monoclinic AgCuF4 (space group P21/c, #14), +2.4% shear strain between [001] and [010] by PBEsol+D3 (remark: doubtful: it relaxed to a cell whose proportions differ from the given one's by over 8%) → ΔE vs. the undeformed cell 1.104 meV per atom, shear stress 1.240 GPa
trigonal N3NbTaV (space group P3m1, #156), +3.6% biaxial strain in the (0001) plane, other dimensions held by DFT-PBE → ΔE vs. the undeformed cell 58.28 meV per atom, mean biaxial stress (tension positive) 23.49 GPa
beta-quartz silica, -2.25% uniaxial strain along [0001], other dimensions held by PET-MAD-S 1.6 (machine-learned potential) → ΔE vs. the undeformed cell 4.168 meV per atom, uniaxial stress (tension positive) -4.393 GPa
trigonal CrN3Ti2 (space group P-3m1, #164), +1.5% uniaxial strain along [0001] by SevenNet-0 (machine-learned potential) → ΔE vs. the undeformed cell 1.348 meV per atom, uniaxial stress (tension positive) 2.973 GPa
tetragonal Al3In (space group I4/mmm, #139), -1% biaxial strain in the (001) plane by DFT-PBEsol (remark: doubtful: the k-mesh, or the interpolation on it, may be too coarse) → ΔE vs. the undeformed cell 0.657 meV per atom, mean biaxial stress (tension positive) -0.678 GPa
orthorhombic CoCuSi2 (space group Pmc21, #26), +1.5% biaxial strain in the (001) plane by PET-OMAD-S (machine-learned potential) → ΔE vs. the undeformed cell 3.420 meV per atom, mean biaxial stress (tension positive) 2.954 GPa
trigonal NbS3Se3Sn2 (space group P3m1, #156), -1.5% biaxial strain in the (0001) plane by DFT (LDA) (remark: doubtful: it includes the strain energy of another functional's geometry) → ΔE vs. the undeformed cell 0.868 meV per atom
monoclinic O4SiSn (space group Pc, #7), -2% biaxial strain in the (001) plane by MACE-MPA-0 (machine-learned potential) → ΔE vs. the undeformed cell 3.102 meV per atom, mean biaxial stress (tension positive) -1.488 GPa
Pb3CdSeTe3 (space group Pmmm), -1.2% uniaxial strain along [010] by DFT-PBE (remark: doubtful) → ΔE vs. the undeformed cell 1.612 meV per atom
WMoO6 (space group P4cc), -1.5% biaxial strain in the (001) plane by PET-OMat-S (machine-learned potential) → ΔE vs. the undeformed cell 2.972 meV per atom, mean biaxial stress (tension positive) -2.396 GPa
rutile-type ZrO2 (space group P42/mnm), +2.4% biaxial strain in the (100) plane, other dimensions held by rigid-ion Morse (force field) → ΔE vs. the undeformed cell 25.50 meV per atom, mean biaxial stress (tension positive) 12.57 GPa
monoclinic Ge4Sn3Te7 (space group C2/m, #12), +3% biaxial strain in the (010) plane by DFT-r2SCAN → ΔE vs. the undeformed cell 13.55 meV per atom, mean biaxial stress (tension positive) 2.188 GPa
WTe2, sheet, +1.6% uniaxial strain in its plane, at right angles to a shortest lattice vector by Stillinger-Weber (force field) → ΔE vs. the undeformed cell 2.428 meV per atom, in-plane uniaxial stress (+ tensile, − compressive) 1.312 N/m
CuPt-ordered AlInP2, -1.2% biaxial strain in the (0001) plane by PET-MAD-S 1.6 (machine-learned potential) → ΔE vs. the undeformed cell 3.219 meV per atom, mean biaxial stress (tension positive) -1.894 GPa
chalcopyrite copper indium diselenide, +1% biaxial strain in the (001) plane by SevenNet-l3i5 (machine-learned potential) → ΔE vs. the undeformed cell 0.874 meV per atom, mean biaxial stress (tension positive) 0.547 GPa
monoclinic AgCu2Pt (space group P2/m, #10), +2% biaxial strain in the (001) plane, other dimensions held by EAM (force field) → ΔE vs. the undeformed cell 9.723 meV per atom, mean biaxial stress (tension positive) 5.540 GPa
Sc2InAlN4 (space group P4/mmm), -0.5% uniaxial strain along [001] by DFT-PBEsol → ΔE vs. the undeformed cell 0.271 meV per atom, uniaxial stress (tension positive) -1.417 GPa
orthorhombic CoMnNiPt (space group Pmm2, #25), +1% biaxial strain in the (100) plane, other dimensions held by SevenNet-0 (machine-learned potential) → ΔE vs. the undeformed cell 2.745 meV per atom, mean biaxial stress (tension positive) 3.396 GPa
S4SnV, 2D sheet, -0.75% biaxial strain in its plane by PET-OMat-S (machine-learned potential) → ΔE vs. the undeformed cell 1.099 meV per atom, mean normal membrane stress (tension positive) -0.657 N/m
MgSnSiO5 (space group Amm2), +2.4% uniaxial strain along [001], other dimensions held by r²SCAN+SOC → ΔE vs. the undeformed cell 6.321 meV per atom, uniaxial stress (tension positive) 7.465 GPa
trigonal Ga2SeTe (space group P3m1, #156), -1.6% uniaxial strain along [11-20] by PBE+D3(BJ) → ΔE vs. the undeformed cell 1.745 meV per atom, uniaxial stress (tension positive) -1.236 GPa
monoclinic CaEuMn4P4 (space group P2/m, #10), +1.6% biaxial strain in the (001) plane by MACE-MPA-0 (machine-learned potential) → ΔE vs. the undeformed cell 3.961 meV per atom, mean biaxial stress (tension positive) 2.242 GPa
trigonal AsGa3PSb (space group P3m1, #156), -0.75% biaxial strain in the (0001) plane by DFT-PBEsol → ΔE vs. the undeformed cell 1.378 meV per atom, mean biaxial stress (tension positive) -1.131 GPa
hexagonal MgTl3 (space group P63/mmc, #194), +3% uniaxial strain along [11-20], other dimensions held by DFT (LDA) → ΔE vs. the undeformed cell 1.519 meV per atom, uniaxial stress (tension positive) 1.248 GPa